Simulation summary

[r2SCAN] calcium silicide Ca₅Si₃ in I4/mcm: net magnetic moment μ = 0.00 μB/atom
[r2SCAN] NaAgAu₂Hf₂O₆ in C2/m: shear elastic modulus = 36 GPa, E = 97 GPa
[r2SCAN] intermetallic ZrCoSn in P6̄2m: B_0 = 140 GPa
[r2SCAN] intermetallic MgTiPt₂ in I4/mmm: mean atomic volume = 15.4 A^3/atom
[r2SCAN+rVV10] intermetallic CsRh₂In₂ in P4/nmm: specific surface energy of the easiest face in its most favourable termination = 0.12 J/m^2, electron work function for the energetically most favorable surface orientation and termination = 1.61 eV
[r2SCAN] NbPtAl in Cmcm, (112) surface: specific surface energy = 2.24 J/m^2
[r2SCAN+rVV10] sodium yttrium tin oxide NaYSnO₄ in Pnma: shear elastic modulus = 75 GPa, E = 192 GPa
[r2SCAN] B2 FeCo, (210) face: work function = 4.34 eV
[r2SCAN] scandium niobium nitride Sc₅Nb₆N₁₂ in R3̄m (remark: the magnetic order is undecided): net magnetic moment μ = 0.03 μB/atom
[r2SCAN] lithium copper zinc phosphide Li₂₄CuZn₇P₄ in P3m1: calculated density = 2.69 g/cm³, energy above the convex hull of competing phases = 45 meV per atom, crystal binding energy relative to isolated atoms = 2.22 eV per atom, D(E_F) = 0.16 per eV per atom
[r2SCAN] intermetallic PrCoSn₂ in P2₁/m, (111̄) face: work function = 4.05 eV
[HSE06] Hg₃₆O₃₅(O₃) in P1: formation energy from the elements = -0.25 eV per atom
[r2SCAN+U] BaMoO3 in P4/mmm: magnetic energy difference ΔE = E_other − E_FM (lowest-energy other order) = -134 meV per magnetic atom
[HSE06] wurtzite-derived Mg₂SbN₃ in Cmc2₁: calculated band gap E_g = 2.73 eV
[r2SCAN] Ge2Ir3O10 in Cmmm: shear elastic modulus = 115 GPa, E = 303 GPa
[r2SCAN] hafnium zirconium tin nitride Hf₄Zr₂Sn₃N₄ in P3m1: formation energy from the elements = -1.27 eV per atom